DFT results

[r2SCAN+rVV10//rev-vdW-DF2] HI(ads) → H(ads) + I(ads) on Ru(0001) at 11.8 nm⁻² F precoverage, surface cell area 1.02 nm² (remark: the same calculation in rev-vdW-DF2 missed its lab check on clean surfaces' barriers): Ea from the adsorbed reactant = 0.58 eV, Ea,rev (from separately adsorbed products) = 1.25 eV
[optB88-vdW//rev-vdW-DF2] the reaction Rh(C2H4)2(acac)* → Rh(CH3C(O)CHC(CH2)O)(C2H4)2* + H* on Rh(211) precovered with 7.3 CO per nm², 1.78 nm² cell, acac: acetylacetonate (remark: the same calculation in rev-vdW-DF2 missed its lab check on clean surfaces' barriers): Ea from the adsorbed reactant = 0.81 eV, TS energy vs. gas-phase reactant = -1.03 eV
[rev-vdW-DF2] CHCHCCHCHCHC_ad → CHCCHCHCHC_ad + CH_ad on NiSi(010) (Ni/Si-term., b < a < c) (remark: this method missed its lab check; the surface itself rearranges; the barrier may be too low, as DFT didn't follow the whole path): Ea from the adsorbed reactant = 1.33 eV
[optB88-vdW//rev-vdW-DF2] the reaction CH3CHCH2* → CH2CHCH2* + H* on Al/Cu-terminated θ-CuAl2(101) (remark: the same calculation in rev-vdW-DF2 missed its lab check): Ea from the adsorbed reactant = 0.75 eV, TS energy vs. gas-phase reactant = 0.28 eV
[optB88-vdW//rev-vdW-DF2] reaction Ir(EtCp)(CO)2* → Ir(cyclo[C(CHCH3)CHCHCHCH])(CO)2* + H* on Ir(111) (remark: the same calculation in rev-vdW-DF2 missed its lab check; an adsorbate's ring lies on the surface, and has nearly left its metal): Ea from the adsorbed reactant = 0.59 eV
[r2SCAN+rVV10//rev-vdW-DF2] the reaction C2H4* → CH2CH* + H* on Si-terminated HfSi(210) (axes b < c < a) (remark: the same calculation in rev-vdW-DF2 missed its lab check): Ea from the adsorbed reactant = 0.77 eV, TS energy vs. gas-phase reactant = -0.12 eV
[optB88-vdW//rev-vdW-DF2] reaction AlH(N(CH3)2)2* → Al(N(CH3)2)2* + H* on Al-terminated Ni2Al3(10-11) (remark: the same calculation in rev-vdW-DF2 missed its lab check): Ea from the adsorbed reactant = 1.14 eV, TS energy vs. gas-phase reactant = -2.17 eV
[RPBE//rev-vdW-DF2] scission of surface-bound Al(CH3)3 into surface-bound Al(CH3)2 and CH3 on Mo(110) predosed with Cl to 8.0 atoms/nm², surface cell area 1.12 nm² (remark: the saddle has no imaginary mode on a rigid slab; the layer rearranges into a higher form than its reference, and a lower one may exist; the reactant is unbound in this method, so this means little): Ea from the adsorbed reactant = 1.78 eV
[optB88-vdW//rev-vdW-DF2] the reaction CH2CHCHC* → CHCHCHC* + H* on Si/Ti-terminated C54-TiSi2(131) (axes a < b < c) (remark: the same calculation in rev-vdW-DF2 missed its lab check; the barrier may be far too high, as the path may not begin at the reactant's lowest pose): Ea from the adsorbed reactant = 1.21 eV
[RPBE//rev-vdW-DF2] Ru(CO)3* → Ru(CO)2* + CO* on Al/Ru-terminated RuAl(110): Ea from the adsorbed reactant = 0.07 eV
[r2SCAN+rVV10//rev-vdW-DF2] SiH3N(CH3)2* → N(CH3)2* + SiH3* on the (100) face of CoSi, Co/Si-terminated, with 3.4 CH2CHCH2 nm⁻² preadsorbed, surface cell area 1.17 nm² (remark: the same calculation in rev-vdW-DF2 missed its lab check on clean surfaces' barriers; an adsorbed state may be short-lived; it may split as it lands; the layer rearranges into a higher form than its reference, and a lower one may exist; only an estimate, as no saddle converged; the slab's lower magnetic state isn't used): Ea from the adsorbed reactant = 1.53 eV
[r2SCAN+rVV10//rev-vdW-DF2] the reaction SiHBr2* → SiBr2* + H* on Mo/Si-terminated tetragonal MoSi2(110) (remark: the same calculation in rev-vdW-DF2 missed its lab check): Ea from the adsorbed reactant = 0.76 eV
[RPBE//rev-vdW-DF2] reaction Hf(HCl)Cp(NH)Cl2* → HfCp(NH)Cl2* + HCl* on Hf/N-terminated HfN(100) (remark: an adsorbate's ring lies on the surface, and has nearly left its metal; the barrier may be far too high, as the path may not begin at the reactant's lowest pose; only an estimate, as no saddle converged; a reactant or product has no intact minimum): Ea from the adsorbed reactant = 0.11 eV
[r2SCAN+rVV10//rev-vdW-DF2] RhF6* → RhF5* + F* step on RhSi(011) with Si termination, MnP prototype, axes b < a < c, and 20.2 Rh per nm² preadsorbed, surface cell area 1.58 nm² (remark: the same calculation in rev-vdW-DF2 missed its lab check on clean surfaces' barriers; an adsorbed state may be short-lived): Ea from the adsorbed reactant = 0.27 eV
[r2SCAN+rVV10//rev-vdW-DF2] reaction TaBr* → Ta* + Br* on Al-terminated Al3Ta(110) precovered with 9.3 C per nm², surface cell area 1.4 nm² (remark: the same calculation in rev-vdW-DF2 missed its lab check on clean surfaces' barriers; the surface itself rearranges; an adsorbed state may be short-lived; the layer has a lower arrangement that the search missed; the search may have missed a lower arrangement of the layer; may include a further rebuilding of the surface): Ea from the adsorbed reactant = 1.52 eV
[optB88-vdW//rev-vdW-DF2] CH3CH(CH3)NH2* → CH3CH(CH3)NH* + H* step on a η2-CuAl(001) slab with Al/Cu termination, Miller indices referred to axes b < c < a (remark: the same calculation in rev-vdW-DF2 missed its lab check): Ea from the adsorbed reactant = 0.95 eV, TS energy vs. gas-phase reactant = -0.54 eV
[r2SCAN+rVV10//rev-vdW-DF2] Si2H6* → SiH3SiH2* + H* step on Si-terminated NiSi2(111) at a CH2CHCH2 precoverage of 5.2 nm⁻², surface cell area 1.15 nm² (remark: the same calculation in rev-vdW-DF2 missed its lab check on clean surfaces' barriers; the surface itself rearranges; the layer rearranges into a lower form than its reference; the layer has a lower arrangement that the search missed; counts from the reactant's rearranged layer; the search may have missed a lower arrangement of the layer): Ea from the adsorbed reactant = 1.54 eV
[RPBE//rev-vdW-DF2] reaction CoCp(CO)2* → Co(CO)2* + (Cp)* on Si-terminated CoSi2(111) precovered with 6.1 I per nm², surface cell area 1.49 nm² (remark: the layer rearranges into a higher form than its reference, and a lower one may exist; the search may have missed a lower arrangement of the layer; a lower path may have been missed; only an estimate, as no saddle converged; DFT didn't follow the whole path; the reactant is unbound in this method, so this means little): Ea from the adsorbed reactant = 3.61 eV
[rev-vdW-DF2] the reaction Sc(N(CH3)2)3* → Sc(CH3NCH2)(N(CH3)2)2* + H* on Al/Sc-terminated Al3Sc(111) precovered with 6.9 CH3 per nm², 2.03 nm² cell (remark: this method missed its lab check on clean surfaces' barriers): Ea from the adsorbed reactant = 1.29 eV, TS energy vs. gas-phase reactant = 0.08 eV
[r2SCAN+rVV10//rev-vdW-DF2] formation of AlH2* and N(CH3)2* from AlH2(N(CH3)2)* on the NiAl(100) surface terminated by Al atoms (remark: the same calculation in rev-vdW-DF2 missed its lab check): Ea from the adsorbed reactant = 1.04 eV, TS energy vs. gas-phase reactant = -2.43 eV